Simulation summary

Compound & Space group & System & Method & Remark & Result & measured \\
\hline
Cs$_{6}$AgAuS$_{2}$ & P-6m2 & - & TM & - & hole effective mass (harmonic mean over directions) 2.786 m0 & - \\
C$_{20}$H$_{12}$F$_{2}$N$_{4}$O$_{4}$ & C2/c & +0.5% isotropic strain within the (100) plane & HSE06+D3(BJ) & doubtful & hole effective mass (harmonic mean over directions) 6.215 m0 & - \\
Mg$_{4}$Hg$_{4}$S$_{7}$Se & P3m1 & - & TASK & - & hole effective mass (harmonic mean over directions) 0.487 m0 & - \\
Sn$_{2}$H$_{7}$N$_{3}$O$_{2}$ & P-1 & - & HSE06+D3(BJ) & doubtful & hole effective mass (harmonic mean over directions) 1.436 m0 & - \\
Ca4N2BrI & R-3m & - & r²SCAN+rVV10 & - & hole effective mass (harmonic mean over directions) 0.833 m0 & - \\
C$_{31}$H$_{19}$N$_{3}$ & Cc & -1% isotropic strain within the (001) plane & rVV10 & - & hole effective mass (harmonic mean over directions) 3.803 m0; strain energy 0.076 meV per atom; mean in-plane stress (negative in compression) -0.103 GPa & - \\
anatase titania & I4$_{1}$/amd & +0.75% shear, axes [001] and [110] & DFT-PBEsol & doubtful & hole effective mass (harmonic mean over directions) 1.409 m0 & unstrained TiO2 (anatase, I41/amd): hole mass = 0.8 m_e (298 K) \\
BaSrSc$_{4}$O$_{8}$ & P-31m & - & DFT (r2SCAN) & doubtful & hole effective mass (harmonic mean over directions) 3.037 m0 & - \\
stibnite antimony(III) sulfide & Pnma & -0.75% isotropic strain within the (100) plane & rev-vdW-DF2 & - & hole effective mass (harmonic mean over directions) 0.880 m0; strain energy 0.790 meV per atom; mean in-plane stress (negative in compression) -0.674 GPa & - \\
Sb$_{8}$Se$_{5}$STe$_{6}$ & Cm & - & r²SCAN+D3(BJ) & - & hole effective mass (harmonic mean over directions) 0.626 m0 & - \\
TaSbO5 & Pmc21 & - & DFT (r2SCAN) & - & hole effective mass (harmonic mean over directions) 2.140 m0 & - \\
C$_{3}$H$_{9}$Br$_{2}$ITe & C2/c & - & AM05 & doubtful & hole effective mass (harmonic mean over directions) 5.715 m0 & - \\
Ag$_{3}$CuY$_{4}$Te$_{8}$ & P-4 & at the lattice parameters of Ag$_{3}$CuIn$_{4}$Te$_{8}$ & DFT (r2SCAN) & - & hole effective mass (harmonic mean over directions) 1.976 m0 & - \\
HgCoC$_{4}$N$_{4}$Se$_{4}$ & I-4 & -1.6% isotropic strain within the (001) plane & hybrid DFT (HSE06) & - & hole effective mass (harmonic mean over directions) 2.863 m0; maximum local spin moment 2.600 μ_B; strain energy 0.663 meV per atom; mean in-plane stress (negative in compression) -0.274 GPa & - \\
monoclinic aluminium niobate & - & +1.5% shear, axes [100] and [010] & hybrid DFT (HSE06) & doubtful & hole effective mass (harmonic mean over directions) 2.825 m0 & - \\
SnSiGeO$_{6}$ & P1 & +1.6% isotropic strain within the (010) plane & WC & doubtful & hole effective mass (harmonic mean over directions) 4.227 m0 & - \\
HfZr2S3Se3 & Cm & +0.8% biaxial strain in the (001) plane & r²SCAN+D3(BJ) & - & hole effective mass (harmonic mean over directions) 0.735 m0; strain energy 1.393 meV per atom; mean in-plane stress (negative in compression) 1.221 GPa & - \\
CO2 & Pa-3 & at 8 GPa & HSE06+D3 & doubtful & hole effective mass (harmonic mean over directions) 2.924 m0 & - \\
NBT & R3 & +2.4% isotropic strain within the (0001) plane & PBEsol+U & doubtful & hole effective mass (harmonic mean over directions) 2.247 m0 & - \\
C$_{6}$H$_{5}$BrN$_{2}$ & P-1 & - & optPBE-vdW & doubtful & hole effective mass (harmonic mean over directions) 4.620 m0 & - \\
tin(IV) sulfide & R-3m & under 2 GPa pressure & rev-vdW-DF2 & - & hole effective mass (harmonic mean over directions) 0.642 m0 & - \\
CdSbO$_{2}$F & P2$_{1}$/m & - & r²SCAN+D3(BJ) & - & hole effective mass (harmonic mean over directions) 0.860 m0 & - \\
BeCuGaSe$_{3}$ & Cc & +0.5% isotropic strain within the (001) plane & DFT-PBEsol & - & hole effective mass (harmonic mean over directions) 0.318 m0; strain energy 0.436 meV per atom; mean in-plane stress (negative in compression) 0.753 GPa & - \\
arsenic(V) chloride & P6$_{3}$/mmc & at the lattice parameters of SbCl$_{5}$ & HSE06+D3 & doubtful & hole effective mass (harmonic mean over directions) 5.433 m0 & - \\